Computed values

Compound  Symmetry  Case  Theory  Remark  Result
PdAsP  P213, No. 198  (1 0 0) facet  r2SCAN  on (100), S next to Pd, H to P  ΔE‡_diss(H2S*, r²SCAN) 0.15 eV; H2S dissociation TS energy (r2SCAN) -0.33 eV; r2SCAN dissociative adsorption energy of H2S (adjacent fragments) -0.66 eV
L12-ordered CoNi3  -  (1 1 1) facet  r2SCAN  on (111), S nearest to Co, H to Ni  ΔE‡_diss(H2S*, r²SCAN) 0.09 eV; H2S dissociation TS energy (r2SCAN) -0.44 eV
MnPd8Cu2  C2/m, No. 12  (5 1 -1) facet  r2SCAN  on (51−1), S next to Mn and Pd, H to Pd  ΔE‡_diss(H2S*, r²SCAN) 0.18 eV; H2S dissociation TS energy (r2SCAN) -0.64 eV
NbPd3Te  Pmmn, No. 59  (0 0 1) facet  r2SCAN  on (001), nearest to Te  ΔE‡_diss(H2S*, r²SCAN) 2.16 eV; activation barrier Ea for dissociative adsorption of H2S(g) calculated with the r2SCAN functional 2.07 eV; H2S dissociation TS energy (r2SCAN) 2.07 eV
Pd30Rh6Te23  P1, No. 1  (0 0 1) facet  r2SCAN  on the first side of (001), next to Pd  ΔE‡_diss(H2S*, r²SCAN) 0.63 eV; r2SCAN dissociative adsorption energy of H2S (adjacent fragments) -0.15 eV